DFT results

Within DFT (r2SCAN), cubic ZrSeTe (space group F-43m, #216) is found to have a Hill shear modulus of 19.62 GPa, a Hill-averaged Young's modulus of 49.44 GPa, a c11 of 54.74 GPa, a c12 of 24.05 GPa, a c44 of 23.13 GPa and a νH of 0.260.
orthorhombic RbHPo (space group Amm2, #38) was studied in hybrid DFT (HSE06), where its theoretical E_gap equals 0.00 eV.
hexagonal Ti2PtPdGa2 (space group P-6m2, #187) was studied in DFT (PBEsol), where its formation enthalpy equals -0.78 eV atom⁻¹.
cubic ordered Hf0.75Ti0.25RhP (space group P-43m, #215) was studied in DFT (PBEsol) (remark: without LO-TO splitting), where its highest-frequency Γ mode without LO–TO splitting equals 317 cm^-1.
monoclinic Bi2Se3 (bismuth triselenide) (space group P21/m, #11) (-4.5% biaxial strain in the (100) plane, other dimensions held) was studied in DFT (r2SCAN), where its softest optical mode frequency at q = 0 (negative if unstable) equals 37.79 cm^-1.
tetragonal MnOsAl (space group P4/nmm, #129) (+2% uniaxial strain along [100]) was studied in MS2, where its theoretical E_gap equals 0.00 eV.
Within DFT (PBEsol), Al5AsSb4 (space group I-4m2) is found to have a c13 of 42.80 GPa, a c33 of 83.25 GPa, a c44 of 38.51 GPa, a νH of 0.273, a Vickers hardness predicted by an empirical model of 4.572 GPa and a polycrystalline P-wave velocity of 4.845 km/s.
Experimentally, Nb2O5 (B, C2/c) has a refractive index of 2.64 (at 632.8 nm). Within r2SCAN+D3(BJ), monoclinic Nb2O5 (niobia) (space group C2/m, #12) is found to have a softest optical mode frequency at q = 0 (negative if unstable) of 57.07 cm^-1, an average high-frequency dielectric constant of 4.103 and a static refractive index n(0) averaged over directions of 2.026.